Simulation summary

| formula | case | method | remark | result |
|---|---|---|---|---|
| the reaction Ni(Cp)* → Ni* + (Cp)* on Al/Ni-terminated NiAl(110) precovered with 2.1 I per nm² | 0.94 nm² cell | harmonic transition-state theory on r2SCAN+rVV10//rev-vdW-DF2 | the same calculation in rev-vdW-DF2 missed its lab check on clean surfaces' barriers; only an estimate, as no saddle converged | log₁₀ of the forward rate constant kf (s⁻¹) at 200 °C -6.6; log₁₀ of the forward rate constant kf (s⁻¹) at 300 °C -3.2; log₁₀ of the forward rate constant kf (s⁻¹) at 400 °C -0.8; 300 °C reverse rate constant per site at unit coverages, log10(k/s⁻¹) 6.8 |
| MFM capacitor at V = 0 (film: Pca21 Hf₀.₅Zr₀.₅O₂ (001), both electrodes: Mo (110)) | 8 cation planes thick, ordered alloy, bcc Mo strained to fit the film, abrupt single-domain model, polarization counted from cubic fluorite, with Ta in place of all the outermost cations and 1/2 O added for each outermost cation at its top interface | PBEsol with a finer k-mesh on r2SCAN+rVV10 geometries | not checked against measurements | energy difference between the two polarisation directions (upward minus downward) -0.46 J/m2 |
| reaction Ni(acac)* + H* → Ni* + Hacac* on Si-terminated NiSi2(111) | Hacac: acetylacetone (enol), acac: acetylacetonate | r2SCAN+rVV10//rev-vdW-DF2 | the same calculation in rev-vdW-DF2 missed its lab check; the barrier may be far too high, as the path may not begin at the reactant's lowest pose; only an estimate, as no saddle converged | ETS − EIS, with the reactants adsorbed separately as the initial state 1.79 eV |
| amorphous SiO₂ with 4.1 OH per 100 Å² of surface | reaction O-H* + AlMe3 → O-AlMe2* + CH4 (AlMe3 = trimethylaluminium) at a full inhibitor layer of (dimethylamino)trimethylsilane (bound by SiMe3(NMe2) + H* → SiC3H9* + C2H7N; 2.8 per nm²), 1.45 nm² periodic slab, gas held at 10 Pa | transition-state theory on rev-vdW-DF2//r2SCAN+rVV10 | not checked against measurements; one patch of a glass that a learned potential made; the slab has a lower form; with estimated vibrations | base-10 logarithm of the per-site net rate in s⁻¹ at 150 °C, assuming no competing reactions -12.2; base-10 logarithm of the per-site net rate in s⁻¹ at 250 °C, assuming no competing reactions -10.5; base-10 logarithm of the per-site net rate in s⁻¹ at 350 °C, assuming no competing reactions -9.4 |
| oxidation of the Si–Ge bond in the SiGe cluster model Si(SiH₃)₂(OH)-GeH₃ by HO₂⁻ in water | stepwise oxidative pathway, 1 M etchant, 3 added explicit waters | r2SCAN-D4/SMD//B3LYP-D4 | this method missed its lab check | ΔG(separated reactants → reactant complex) at 25 °C 18.3 kJ mol⁻¹; G_rel of the intermediate (adduct, 25 °C, separated reactants as reference) -8.1 kJ mol⁻¹; ΔG(TS2) vs. separated reactants (Ge–O forming, Si–Ge and O–O breaking, H transfer, 25 °C) -16.2 kJ mol⁻¹; free energy of the product complex with respect to the isolated reactants at 25 °C -439.6 kJ mol⁻¹ |
| two-atom system of uncharged V and Cs in free space | vs. Ecm, classical scattering on the repulsive part of V(r), lowest state found | scalar-relativistic ωB97M-V | not checked against measurements | momentum-transport cross section for collisions at 100 eV 4.78 Å²; momentum-transport cross section for collisions at 300 eV 2.91 Å²; momentum-transport cross section for collisions at 1000 eV 1.50 Å²; momentum-transport cross section for collisions at 3000 eV 0.775 Å² |
| fluorinated wurtzite ZnO(0001), with 5.6 bridging F per nm², after adsorbing 5.5 HF per nm² | 1.08 nm² cell | r2SCAN+rVV10 | a rebuilt layer, which a real surface needn't reach; the polar slab has an unscreened field | number of severed backbonds in the slab cell 18 |
| N₂O adsorbed on the fluorinated m-HfO₂(1̄11) surface with a surface F density of 18.3 nm⁻² | molecular adsorption, coverage 0.76 nm⁻² | ωB97M-V//r2SCAN+rVV10 | not checked against measurements; the surface is metastable, as it has a lower form | Ead (negative values indicate attraction to the surface) -0.44 eV |
| gas-phase reaction TaCl(NH2)4 → Ta(NH2)4 + Cl | - | r2SCAN-D4//PBE0-D3(BJ) | - | enthalpy of bond dissociation at 298 K 442.6 kJ mol⁻¹ |
| amorphous InGaZnO4 of low density (5.24 g/cm³) | Ga atom (with a share of the trapped electrons; neighbours O at 1.85, 1.96 and 2.06 Å; nearest metal Zn at 2.41 Å; 1.71 Å from the defect) at an O vacancy (charge 0; the missing O was bonded to 2 Ga and 1 Zn; nearest metals Ga at 1.7 Å, Ga at 1.8 Å, Zn at 1.9 Å, Zn at 2.9 Å and Zn at 3.6 Å) | DFT (r2SCAN) | a learned potential made the glass | additional s electron count in the atom's sphere compared with its defect-free value 0.17 |
| polar-face SiO₂/4H-SiC interface model 4 | C atom (bonded to 3 Si at 1.79 to 1.80 Å; 2.0 Å from the defect's centre; 5.9 Å into the 4H-SiC from the interface at the C face (000-1) of 4H-SiC) at a Si vacancy (charge -2; spin moment 2 μB; 3.9 Å into the 4H-SiC from the interface at the C face (000-1) of 4H-SiC) in a stack | r2SCAN ΔSCF on HSE06 geometries | atoms' shifts narrowly missed their lab check; one small model of the interface; the mean of any spin-split line | C 1s BE shift vs. the same atom without the defect -2.55 eV |
| tBuCOOH adsorbed on bare θ-TaN(0001), ending in Ta | molecular adsorption, coverage 1.12 nm⁻² | r2SCAN+rVV10 | the surface is metastable, as it has a lower form; at best metastable, as a reacted form is lower in r2SCAN+rVV10 | net Bader charge of the adsorbate -1.20 e; change in surface work function due to the adsorbate -1.33 eV |